Calculated properties

HSE06 on r2SCAN geometries gives an O atom (bonded to 1 In and 2 Ga; 3.33 Å from the defect) at an O vacancy holding one H (charge -1; as H on metal; the missing O was bonded to 2 In, 1 Ga and 1 Zn; nearest metals Zn at 1.9 Å, Ga at 2.0 Å, In at 2.6 Å, In at 2.8 Å and Ga at 3.2 Å) in amorphous InGaZnO4 of low density (5.53 g/cm³) (remark: such values missed their lab check; a learned potential made the glass; metals trap two of the electrons, and in HSE06 such forms are almost never as stable as charge +1) a ¹⁷O NMR quadrupolar coupling parameter C_Q of 4.94 MHz.